Crystal; Space group; Case; Functional; Energy of substitution [eV]
ordered Rb₁.₅Na₀.₅WO₄; No. 164; O-site P (P(O)) (2-fold site), 1 out of 16; DFT-r2SCAN; 5.28